Computed values

C, sheet, +0.5% uniaxial strain in its plane, at right angles to a shortest lattice vector by AIREBO (force field) (remark: without LO-TO splitting) => highest zone-center phonon frequency 1781 cm-1